Simulation summary

RPBE ΔSCF on r2SCAN+rVV10 geometries gives a Ga atom (bonded to 3 F, and to Cu of the surface) of intact adsorbed GaF3 on pristine copper (111) substrate (surface coverage 1.14 nm⁻²) (remark: not checked against measurements) a XPS chemical shift of Ga 2p3/2 vs. Ga bonded to 3 F in GaF3(g) (adsorbate-free surface work function added) of -5.94 eV.
HSE06 ΔSCF on r2SCAN+rVV10 geometries predicts that a Ga atom (bonded to 3 C, and to O of the surface) of intact adsorbed Ga(tBu)3 on (101) face of alpha-cristobalite SiO2 carrying 4.9 hydroxyls per square nanometre as single silanols (surface coverage 0.61 nm⁻²) (remark: not checked against measurements) has a core-level Ga 2p3/2 binding-energy shift (relative to Ga bonded to 3 C in gaseous Ga(tBu)3) of -1.06 eV.
PBEsol ΔSCF on r2SCAN+rVV10 geometries gives a surface Ga atom (bonded to 3 As, and to Cl of the adsorbate; 0.2 Å below the adsorbate-free surface's top heavy atom) beside reacted Cl2 (split into Cl (on As) and Cl (on Ga)) on bare GaAs(110) (coverage 0.74 per nm²) (remark: its lab check passed, but had no case like this; other products may be lower) a ΔEB(Ga 2p3/2) relative to the substrate line of 0.14 eV.
HSE06 ΔSCF on r2SCAN+rVV10 geometries gives a Ga atom (in C4H10GaO3; bonded to 2 C, and to 2 O of the surface) of the adsorbed product of the step O-GaEt2* + O3 → O-GaEt(CH2CH2-OOOH)* (earlier: GaEt3 binds at O-H and loses Et as C2H6) on hydroxylated β-Ga2O3(010) (5.8 terminal OH/nm², 5.8 bridging OH/nm²) (surface coverage 0.73 nm⁻²) (remark: its lab check passed, but had no case like this; the product may have lower forms) a ΔEB(Ga 2p3/2) relative to the substrate line of -0.54 eV.
HSE06 ΔSCF on r2SCAN+rVV10 geometries predicts that a Ga atom (bonded to 3 C, and to O of the surface) of intact adsorbed GaMe3 on β-Si3N4 (0001) with surface densities of 6.0 nm⁻² for OH and 6.0 nm⁻² for NH (surface coverage 0.67 nm⁻²) (remark: not checked against measurements; the surface is metastable, as it has a lower form) has a shift in gallium 2p3/2 core-electron binding energy (ΔCEBE) from Ga bonded to 3 C in the free Ga(CH₃)₃ molecule of -1.17 eV.
PBEsol ΔSCF on r2SCAN+rVV10 geometries predicts that a surface Ga atom (bonded to 3 N, and to O of the adsorbate; 1.9 Å below the adsorbate-free surface's top heavy atom) beside reacted O3 (split into H2NO (with NH2 from the slab, with no bond to the surface) and O2 (on Ga)) on GaN(10-10) with coadsorbed NH2 and H, one on each first-layer Ga and N atom, respectively (surface coverage 1.01 nm⁻²) (remark: its lab check passed, but had no case like this; other products may be lower) has a ΔEB(Ga 2p3/2) relative to the substrate line of 0.17 eV.
HSE06 ΔSCF on r2SCAN+rVV10 geometries predicts that a Ga atom (in C2H6Ga; bonded to 2 C, and to 2 F of the surface) of reacted GaMe3 (split into C2H6Ga (on Al and F) and CH3 (on Al)) on (0001)-oriented AlN with three-quarters of a monolayer of fluorine atoms, referenced to the topmost aluminum layer (surface coverage 1.00 nm⁻²) (remark: not checked against measurements; the slab has an unscreened polarization field; other products may be lower) has a shift in gallium 2p3/2 core-electron binding energy (ΔCEBE) from Ga bonded to 3 C in the free Ga(CH₃)₃ molecule of 1.32 eV.
HSE06 ΔSCF on r2SCAN+rVV10 geometries predicts that a Ga atom (in C2H6GaO; bonded to O and C, and to 2 O of the surface) of the adsorbed product of the step O-GaEt2* + H2O → O-GaEt(OH)* + C2H6 (earlier: GaEt3 binds at O-H and loses Et as C2H6) on hydroxylated monoclinic HfO2(-111), with 2.3 terminal OH and 2.3 bridging OH per nm² (coverage 0.76 per nm²) (remark: not checked against measurements; the product may have lower forms) has a Ga 2p3/2 core-level binding-energy shift relative to Ga bonded to 3 C in gaseous GaEt3 of 0.02 eV.
RPBE ΔSCF on r2SCAN+rVV10 geometries gives a Ga atom (in a molecule with no bond to the surface; bonded to 3 C) of intact adsorbed GaEt3 on pristine rhodium (111) substrate (surface coverage 1.01 nm⁻²) (remark: not checked against measurements; at best metastable, as a reacted form is lower; a charge-transfer final state, so the main line may lie higher) a ΔBE(Ga 2p3/2) + Φ(adsorbate-free surface), relative to Ga coordinated to 3 C in gaseous GaEt3 of -0.63 eV.